First-principles data

According to r2SCAN+U+rVV10, La4PtO8 (space group C2/m) has an E_form of -3.03 eV per atom.
At the r²SCAN level, the (131) surface of Y2InSn3 (space group Cmmm) shows a WF of 3.83 eV.
According to GGA-PBEsol, scheelite strontium tungstate has a theoretical energy band gap of 4.44 eV.
At the r2SCAN+rVV10 level, the (1 0 1) facet of strontianite (strontium carbonate) (space group Pnma) (remark: about 0.5 eV more on a face of like energy) shows an E_vac − E_CBM (semilocal DFT) of 0.79 eV and a semilocal IP of 5.87 eV.
At the r2SCAN+rVV10 level, monoclinic Br5 Cs1 Hg2 (space group P21/m) (no spin) shows a ρ_calc of 5.75 g/cc and a cohesive energy per atom of 2.16 eV per atom.
According to r2SCAN+U, monoclinic F24 Ge1 Mn15 O4 (space group Cm) has a site magnetic moment (max.) of 4.26 Bohr magnetons, a saturation magnetic polarisation Js of 0.00 T and an energy of the lowest non-ferromagnetic order relative to the ferromagnetic state of -23.1 meV per magnetic atom.
At the r²SCAN level, trigonal Co2 Mn1(01-12) (space group P-3m1) shows a WF of 4.17 eV.
According to r2SCANh, Cu2HgSnSeS3 (space group Cm) has a theoretical energy band gap of 0.54 eV.